| Compound | Space group | Case | Method | Remark | Result |
|---|---|---|---|---|---|
| antipolar orthorhombic (Pbca) Hf0.5Zr0.5O2 with Ca on 3.12% of the cation sites and compensating vacancies on 1.56% of the O sites | - | clamped to the polar phase's (001) plane at +2% biaxial strain, in its own lowest orientation, one quasi-random Zr16Hf15CaO63 cell | PBEsol | not checked against measurements | minimum pseudocubic lattice parameter 4.940 Å; intermediate-length cell edge in the pseudocubic setting 5.140 Å; largest pseudocubic lattice parameter 5.350 Å |
| interstitial oxygen in the asymmetric (-5 -3 4)/(-3 2 1) boundary with 31° misorientation in θ-phase CuAl2 | - | site at rank 29 of 88 in descending stability according to a machine-learned interatomic potential, solute atoms per area 0.91 nm⁻² | r2SCAN | - | closest O-Al approach 1.84 Å; Voronoi cell volume of the O solute 10.9 Å3 |
| fluorite-type purple plague | - | - | HSE06 | not checked against measurements | specific Sharvin conductance, (001) plane 0.738 ×10¹⁵ S/m²; specific Sharvin conductance, (110) plane 0.718 ×10¹⁵ S/m²; specific Sharvin conductance, (111) plane 0.761 ×10¹⁵ S/m²; direction-averaged specific Sharvin conductance 0.740 ×10¹⁵ S/m² |
| InGaZnO4 in the amorphous state | - | O atom (bonded to 3 Ga; 3.14 Å from the defect) at interstitial H (charge +1; as a hydroxyl; nearest metals Ga at 2.5 Å, Zn at 2.5 Å, Zn at 2.5 Å, Zn at 2.6 Å and Ga at 3.0 Å) | LAK on r2SCAN geometries | such values missed their lab check; a learned potential made the glass | ¹⁷O C_Q 5.30 MHz |
| gaseous Pd(PMe3)3 | - | - | PBE0-D3(BJ) | - | d(Pd-P), centre to ligand 2.288 Å; q(Pd) of the central atom, IAO -0.12 e; Bader partial charge on the Pd centre -0.32 e |
| a-InGaZnO (In:Ga:Zn = 1:1:2) | - | O atom (bonded to 1 In and 3 Zn at 1.97 to 2.11 Å), defect-free, melt-quenched sample 3 | r2SCAN | such values missed their lab check; a learned potential made the glass | ¹⁷O C_Q 3.19 MHz; quadrupolar asymmetry parameter ηQ 0.34 |
| CH4 adsorbed on amorphous SiO2 with 4.1 F per nm² | - | coverage 0.69 per nm², intact | r2SCAN+rVV10 | one small patch, and a learned potential made the glass; the surface is metastable, as it has a lower form | shortest nonbonded H···F distance between adsorbate H and surface F 2.53 Å; largest change in C-H bond length on adsorption 0.002 Å |
| otherwise hydrogen-covered silicon (001)-(2×1) surface | - | reaction Cl* + H* → HCl(g) (recombinative desorption) with one atom from each of two neighbouring top atoms that aren't dimerised (SiH-Cl and GeH-H), 2.36 nm² supercell | ωB97M-V//r2SCAN+rVV10 | r2SCAN+rVV10 missed its lab check on barriers; a lower path may exist | forward activation energy 2.25 eV; reverse activation energy from the adsorbed products 1.55 eV |
| amorphous Ga-Zn oxide (Ga:Zn = 5:1) | - | Ga atom (bonded to 4 O; 3.75 Å from the defect) at an O vacancy (charge 0; the missing O was bonded to 3 Ga; nearest metals Ga at 1.5 Å, Ga at 1.6 Å, Ga at 2.2 Å, Ga at 3.4 Å and Ga at 3.7 Å) | r2SCAN | such values missed their lab check; a learned potential made the glass | ⁷¹Ga NMR quadrupolar coupling parameter C_Q 26.7 MHz; quadrupolar asymmetry parameter ηQ 0.39 |
| interstitial Al in amorphous SnO2 | - | charge state +3, EF at midgap, averaged over the lowest-energy site of each cell | r2SCAN | not checked against measurements; a learned potential made the glass | solution energy referenced to bulk Al -7.88 eV; E_sol (ref. free Al atom) -11.47 eV |
| one Ag adatom at the A step of Co(0001), the step with a square microfacet | - | - | transition-state theory on r2SCAN+rVV10 with RPBE's prefactor | this method missed its lab check on barriers; the prefactor is assumed, and may be tenfold off | Γex per path for step descent at 25 °C 1200 s⁻¹; Γex per path for step descent at 100 °C 72000 s⁻¹; Γex per path for step descent at 250 °C 7.6e+06 s⁻¹; Γex per path for step descent at 400 °C 1e+08 s⁻¹ |
| diamond-cubic Ge | Fd-3m | interstitial C, net spin 1 μB at charge +1 and 0 μB at charge 0 | HISS | the spin is unsure | generalized coordinate change ΔQ, charge states +1/0 1.68 amu^½ Å; maximum atomic displacement between charge states +1 and 0 0.13 Å |
| amorphous Al2O3 surface with an OH density of 7.2 nm⁻² | - | reaction InMe3 → InC2H6* + CH3* (InMe3 = trimethylindium), surface cell area 1.11 nm² | rev-vdW-DF2//r2SCAN+rVV10 | r2SCAN+rVV10 missed its lab check on barriers; one patch of a glass that a learned potential made; the slab has a lower form | ETS relative to the separated reactants -0.71 eV |
| transition state of the gas-phase abstraction Ru(C6H6)(chd) + Cl → Ru(cyclo[CH2CHCHCHCHCH])(C6H6) + HCl | - | doublet path; chd: 1,3-cyclohexadiene | ωB97X-D3(BJ) | - | distance between the C and H atoms of the bond being broken 1.35 Å; breaking-bond C-H MBO 0.47; length of the developing chlorine–hydrogen bond 1.60 Å; Mayer bond order of the forming Cl-H bond 0.48 |
| 4H-SiC | P63mc | Rh on Si's site, 4H polytype, hexagonal (h) Si site, charge +1, no free-carrier scattering, 1e20 defects/cm³, averaged over directions | r2SCAN + T-matrix and Boltzmann transport | this method missed its lab check on dopants that give free carriers; the defect's scattering is probably a little low | lattice thermal conductivity κL at 200 K 269 W m⁻¹ K⁻¹; lattice thermal conductivity κL at 400 K 130 W m⁻¹ K⁻¹; lattice thermal conductivity κL at 600 K 90.0 W m⁻¹ K⁻¹ |
| a-InGaZnO (In:Ga:Zn = 1:2:1) | - | O atom (bonded to 1 In and 2 Ga; 3.84 Å from the defect) at interstitial H (charge -1; as a hydroxyl; nearest metals Ga at 2.4 Å, In at 2.5 Å, Ga at 3.0 Å, In at 3.3 Å and Ga at 3.3 Å) | r2SCAN | such values missed their lab check; a learned potential made the glass; metals trap two of the electrons, and in HSE06 such forms are almost never as stable as charge +1; includes a lasting rearrangement of the glass | ¹⁷O C_Q 4.72 MHz; quadrupolar asymmetry parameter ηQ 0.27 |